A Zn atom (bonded to 4 O; 3.73 Å from the defect) at an O vacancy holding two H (charge 0; as two H on metals; the missing O was bonded to 4 Zn; nearest metals Zn at 1.7 Å, Zn at 2.0 Å, Zn at 2.5 Å, Zn at 3.1 Å and Zn at 3.4 Å) in amorphous In-Zn-O with In:Zn = 1:3 was studied in LAK on r2SCAN geometries (remark: such values missed their lab check; a learned potential made the glass; includes a lasting rearrangement of the glass), where its quadrupole coupling C_Q of ⁶⁷Zn equals -11.5 MHz.
Within r²SCAN, an In atom (bonded to 6 O; 2.78 Å from the defect) at interstitial H (charge -1; as H on metal; nearest metals Ga at 1.6 Å, Zn at 2.1 Å, In at 2.8 Å, Zn at 3.0 Å and Zn at 3.2 Å) in a-InGaZnO (In:Ga:Zn = 1:2:1) (remark: such values missed their lab check, which had only other elements; a learned potential made the glass; usually not the lowest form at this charge; the sign means little, as η is near 1) is found to have a quadrupole coupling C_Q of ¹¹⁵In of -105 MHz and a field-gradient asymmetry η of 0.95.